Simulation summary

MgCdGe$_2$As$_4$ [I$\bar{4}$, no. 82]
functional: r2SCAN+rVV10
magnetization M: 0.0 μ_B/atom